crystal  space group  system  theory  remark  result  expt.
BaSrMg5Ag5  Pmmm, no. 47  -  DFT (r2SCAN)  -  ρ_calc 5.097 g/cm³; average nearest-neighbour interatomic distance 2.961 Å; unit-cell parameter a 4.647 Å; unit-cell parameter b 6.032 Å; c-axis lattice parameter 10.29 Å; Sr–neighbour distance averaged over the 18 closest atoms 3.678 Å  -
Mg6La2Ge3  -  (10-10) film, about 7 Å thick (on the ordered crystal's own axes), with Pb for the outermost Ge  v2-sregTM  -  density of states within about 0.2 eV of the Fermi energy 0.587 states/eV per atom  -
manganese tungstate  Cmcm, no. 63  neutral manganese monovacancy, 36-site supercell  DSH  not the ground state; doubtful: the k-mesh, or the interpolation on it, may be too coarse  calculated highest occupied to lowest unoccupied eigenvalue gap 0.674 eV  -
CrBO4  I-4  -  DFT (PBEsol)  doubtful: the gap is so narrow that the bands may be crossed or inverted  calculated electronic band gap 0.0 eV  -
SrMgPd  Pnma, no. 62  (100) slab, film thickness 7.5 Å  hybrid DFT (HSE06)  doubtful: it includes the strain energy of another functional's geometry  surface formation energy 0.8 J/m^2  -
La2Rh2Au  P4/mbm, no. 127  (100) slab, film thickness 3.7 Å  HSEsol+SOC  doubtful: it includes the strain energy of another functional's geometry  surface formation energy 1.1 J/m^2  -
LaPt2Ga  P6_3/mmc, no. 194  -  DFT (r2SCAN)  -  unit-cell parameter a 4.393 Å; c-axis lattice parameter 9.939 Å; ρ_calc 11.97 g/cm³; average nearest-neighbour interatomic distance 2.747 Å; shortest interatomic distance 2.620 Å  -
SnGe6S3Te4  Cm, no. 8  nitrogen-for-sulfur substitution (next to 3 Ge), 1 out of 6  vdW-DF2  -  calculated largest Eg near the Fermi energy 0.223 eV; calculated highest occupied to lowest unoccupied eigenvalue gap 0.000 eV  -
Ti4P3  I-43d  neutral N interstitial, 28-atom cell  BLYP  -  density of states within about 0.4 eV of the Fermi energy 0.688 states/eV per atom  -
Sc2ZnN  Cmcm  (110) surface, 9.3 Å film  GAM  -  density of states within about 0.2 eV of the Fermi energy 0.753 states/eV per atom  -
TiAu2Al  P4/mmm, no. 123  (110) slab, film thickness 6.5 Å  MS0  -  vacuum work function 4.5 eV  -
Co2WSiGe  Cmcm  -  DFT-LDA  -  V/N 12 Å^3/atom  -
zinc-blende ZnS  -  cobalt-for-zinc substitution, with 6.25% cobalt  r2SCAN+rVV10  -  calculated largest Eg near the Fermi energy 1.892 eV; calculated highest occupied to lowest unoccupied eigenvalue gap 1.892 eV  undoped ZnS (zinc blende, F-43m): band gap = 3.68 eV (direct, bulk)
ordered Ta0.75Nb2.25Cr  Pm-3m, no. 221  -  r2SCAN-L  -  calculated electronic band gap 0.0 eV  -
Zr3Pd3GeSi2  Imm2, no. 44  -  WC  doubtful  conduction-band effective mass 0.69 m₀  -
ordered Rb0.6Li0.4I  Immm, no. 71  (010) slab, film thickness 12.2 Å  DFT (PBEsol)  -  electron affinity (EA) 2.0 eV  -